Simulation summary

| compound | space group | case | method | remark | formation energy with Fermi level in mid gap [eV] |
|---|---|---|---|---|---|
| BaSc2Te4 | Pnma, orthorhombic | native Ba interstitial, growth conditions most conducive to defect formation | r2SCAN+rVV10 with HSE06 band edges | further charges may be stable | 3.33 |
| Ba2Ca(BO3)2 | C2/m | La on Ca's site, in the growth that favours it most | r2SCAN with HSE06 band edges | further charges may be stable | -0.55 |
| BaLa2ZnO5 | I4/mcm, tetragonal | La-site Zr, growth conditions most conducive to defect formation | r2SCAN with HSE06 band edges | further charges may be stable | 1.54 |
| Sr3Al2As4 | C2/c, monoclinic | Sr-site Li, Wyckoff site 4e at 0, 0.1, 0.25, growth conditions giving the lowest defect formation energy | r2SCAN+rVV10 with HSE06 band edges | further charges may be stable | 0.22 |
| GaS | R-3m, rhombohedral | S-site P, growth conditions most conducive to defect formation | r2SCAN+rVV10 with HSE06 band edges | - | 0.81 |
| Cd3BeS4 | I-42m, tetragonal | S-site Cl, growth conditions most conducive to defect formation | r2SCAN with HSE06 band edges | - | -0.01 |
| K2ThSeS2 | C2/m, monoclinic | antisite S on the Se sublattice, growth conditions most conducive to defect formation | r2SCAN+rVV10 with HSE06 band edges | - | -0.04 |
| calcite-type InBO3 | - | native In interstitial, growth conditions most conducive to defect formation | r2SCAN with HSE06 band edges | further charges may be stable | 3.36 |
| Cu6TaNbSe8 | F-43m, cubic | H interstitial defect, growth conditions most conducive to defect formation | r2SCAN with HSE06 band edges | - | 2.07 |
| GaAlN2 | P3m1, trigonal | Al-site Si, growth conditions most conducive to defect formation | r2SCAN with HSE06 band edges | - | -0.17 |
| MgSiP2 | Pna21, orthorhombic | antisite Si on the P sublattice, 4a site (0.1, 0.15, 0.4), most favorable growth conditions for the defect | r2SCAN with HSE06 band edges | - | 1.72 |
| Sr2MgMoO6 | I4/m, tetragonal | Sr-site Li, growth conditions most conducive to defect formation | r2SCAN with HSE06 band edges | further charges may be stable | 1.67 |
| ordered inverse spinel Zn2SnO4 | P4122, tetragonal | O-site F, Wyckoff 8d, x = 0.01, y = 0.26, z = 0.76, optimal growth conditions for forming this defect | r2SCAN with HSE06 band edges | - | -0.91 |
| ZnInAsTe | R3m, rhombohedral | antisite In on the Zn sublattice, growth conditions most conducive to defect formation | r2SCAN+rVV10 with HSE06 band edges | - | -0.07 |
| wurtzite InSb | - | antisite Sb on the In sublattice, growth conditions most conducive to defect formation | r2SCAN+rVV10 with HSE06 band edges | - | 1.21 |
| polar orthorhombic ZrO2 | - | native O interstitial, growth conditions most conducive to defect formation | r2SCAN with HSE06 band edges | - | 1.48 |